Hg₄C₄PN₇ [No. 1] / DFT (LDA) (remark: doubtful: it includes the strain energy of another functional's geometry) / energy of mixing from HgCN2 and HgCP2 in the P21/c structure: -31.87 meV/atom
HgCPN [No. 11] / r²SCAN+SOC (remark: doubtful: it includes the strain energy of another functional's geometry) / energy of mixing from HgCN2 and HgCP2 in the P21/c structure: -222.7 meV/atom